First-principles data

GeMoO4 (I41md), (110) surface, ending in half a plane of O over half a plane of O and GeMo by DFT (r2SCAN) → tensile surface stress averaged over directions -1.5 N/m
RbH2PO3 (rubidium dihydrogen phosphite) (P2_1/c), Rb interstitial (Rb_i), at the chemical potentials of the host's decomposition phases by r2SCAN with HSE06 band edges (remark: further charges may be stable) → formation energy with Fermi level in mid gap 1.56 eV
Ag2GaBSe4 (101) (I-4), top layer Ag, then Se, from the bulk band edges by hybrid DFT (HSE06) → ionization energy 5.70 eV
GaN, Mg migration by the interstitial mechanism, wurtzite, charge +2 by DFT (r2SCAN) (remark: this method missed its lab check) → migration barrier (in all three dimensions) 2.07 eV
Sr13Rh2 (P-1), (10-3) surface, ending in Sr over Sr11Rh2 by DFT (r2SCAN) → work function 2.59 eV
SrAl2Si2 (0001) (P-3m1), top layer half a plane of Sr, then Si by DFT (r2SCAN) → surface energy 1.05 J/m²
Ba4P3 (Pbam), neutral missing Ba atom (V_Ba), 4g site at (0.23, 0.58, 0), under Ba-rich conditions by r2SCAN+rVV10 → formation energy 3.49 eV
ZnSi0.625Sn0.375As2 (I-42d), random alloy by r2SCAN+rVV10 → formation energy -0.25 eV per atom